Computed values

clean m-ZrO$_2$($\bar{1}$11), reaction Zr(CF3COO)3* + CF3COOH(g) → Zr(CF3COO)4* + H* (on O) at a top Zr atom (originally bonded to 6 O), periodic surface cell, 1.33 nm² in area by r²SCAN+rVV10 (remark: not checked against measurements; a state may be metastable) → energy change on ligand uptake -1.26 eV